compound & symmetry & case & method & remark & E − E(Fmm2) [meV atom⁻¹] \\
\hline
hexagonal BN & P6$_3$/mmc & started as NiAs type & DFT-PBE & doubtful: it includes the strain energy of another functional's geometry & 1824 \\
rhombohedral MgO$_2$Zn & R$\bar{3}$m & - & MACE-MPA-0 (machine-learned potential) & - & 28.61 \\